Simulation summary

crystal; symmetry; method; remark; result
trigonal Sr3Fe2SnO9 (strontium iron tin oxide); P-3m1; hybrid DFT (HSE06); -; theoretical band gap 0.0 eV
orthorhombic intermetallic Ba3Ni2Sn7; Cmmm; DFT (r2SCAN); -; "tin 5p occupation number per atom 3.0; mean energy of the filled tin 5p states measured from the Fermi level -2.22 eV"
tetragonal MgNb5O8 (magnesium niobium oxide); P4/m; DFT (r2SCAN); -; DOS(EF) 0.13 per eV per atom
orthorhombic intermetallic LaHf2Sn; Cmcm; DFT (r2SCAN); metallic, and in good metals electrons carry most of the heat; "bulk-to-shear modulus ratio 1.71; longitudinal sound velocity 3.77 km s⁻¹; transverse acoustic velocity 2.16 km s⁻¹; average sound velocity 2.40 km s⁻¹; θ_Debye 237 K; minimum lattice thermal conductivity κ_min 0.49 W/mK"
triclinic MgTi2O4 (magnesium titanium oxide); P1; r2SCAN+U; -; "VB effective density of states at 300 K 4.7e+20 per cm³; energy separation to the next valence band of the same spin 0.01 eV; energy spacing ΔE between the α- and β-spin valence-band tops 0.05 eV"
orthorhombic intermetallic Ti2RhIr; Cmmm; DFT (r2SCAN); -; "perceptual lightness L* 77; redness (a*) 3; b* 0.00; C* 3"
trigonal K3Cu2MnBr9 (potassium copper manganese bromide); P-3m1; r2SCAN+U+rVV10; -; ΔEf -1.2 eV atom⁻¹
rhombohedral intermetallic Mg4Rh3Ag; R-3m; DFT (r2SCAN); -; B0 113 GPa
monoclinic FrSbCl4; C2/m; r2SCAN+rVV10; -; "hole effective mass along [010] 0.99 m0; mh* (4° from a) 19 m0"
tetragonal Cs2KMg2Br7 (cesium potassium magnesium bromide); I4/mmm; r2SCAN+rVV10; -; "energy above the convex hull 45 meV atom⁻¹; cohesive energy per atom 3.25 eV atom⁻¹; mass per unit volume 3.84 g/cm3"
triclinic C10H18N8NiO2; P-1; r2SCAN+rVV10; -; "elastic modulus c45 -3.2 GPa; elastic modulus c46 -9.4 GPa; elastic modulus c56 2.8 GPa"
tetragonal intermetallic Zr2In3; P4/m; DFT (r2SCAN); -; mean atomic volume 22 Å³/atom
monoclinic NbMoTe4 (niobium molybdenum telluride); C2/m; hybrid DFT (HSE06); -; theoretical band gap 0.0 eV
monoclinic NiPtSb (nickel platinum antimonide); P2_1/m; DFT (r2SCAN); -; "average Bader charge of Ni 0.01 e; average Bader charge of Pt -0.62 e; average Bader charge of Sb 0.62 e"
Lu2O2Se; P-3m1; r2SCAN + spin-orbit coupling; -; "spin splitting of the valence band 0.00 meV; valence-band spin-splitting strength αv 0.00 eV Å; spin-orbit-induced spin splitting in the conduction band 0.00 meV; spin-splitting coefficient α for conduction electrons 0.00 eV Å"
tetragonal Li2LaTa2O7 (lithium lanthanum tantalum oxide); I4/mmm; DFT (r2SCAN); -; "absorption cross section per unit volume of a small sphere in water from 400 to 700 nm 5.2 μm²/μm³; absorption cross section per unit volume of a small sphere in water from 700 to 1350 nm 23 μm²/μm³"
Ag3Sc3TiSe8; R-3m; r2SCAN shifted to the HSE06 gap; -; "zero-frequency electronic refractive index 3.07; optical dielectric constant 9.40; RI at 589 nm 3.74; Δn (long-wavelength limit) 0.219; birefringence value (Δn) at λ = 589 nm 0.234; direct absorption onset at α = 1 μm⁻¹ 1.33 eV"
trigonal NbBS; P-3m1; r2SCAN+rVV10; -; "perceptual lightness L* 71; redness (a*) -1; b* 1; C* 2"
monoclinic RaCaBr4 (radium calcium bromide); P2/c; r2SCAN+rVV10; -; theoretical band gap 4.9 eV
Pd12PtAu3; P4/mmm; DFT (r2SCAN); -; "elastic modulus c11 221 GPa; elastic modulus c12 160 GPa; elastic modulus c13 163 GPa; elastic modulus c33 218 GPa; elastic modulus c44 70.9 GPa; elastic modulus c66 70.4 GPa"
orthorhombic Sr5Pu3O12 (strontium plutonium oxide); Amm2; r2SCAN+U; -; "average Bader charge of Sr 1.60 e; average Bader charge of Pu 2.46 e; average Bader charge of O -1.28 e"
tetragonal SrBe2N2 (strontium beryllium nitride); I4/mcm; DFT (r2SCAN); -; "G-modulus 75.1 GPa; E 184 GPa; lateral contraction ratio ν 0.23; mass per unit volume 3.75 g/cm3; bulk modulus 97.7 GPa; universal anisotropy index A^U 1.9"
cubic In5S4 (indium sulfide); Pa-3; r2SCAN + spin-orbit coupling; -; "spin splitting of the valence band 0.00 meV; valence-band spin-splitting strength αv 0.00 eV Å; spin-orbit-induced spin splitting in the conduction band 0.00 meV; spin-splitting coefficient α for conduction electrons 0.00 eV Å"
Fr4PtS; P4/mmm; DFT (r2SCAN); -; "energy above the convex hull 48 meV atom⁻¹; mass per unit volume 6.49 g/cm3; E_form (SOC) -0.564 eV atom⁻¹"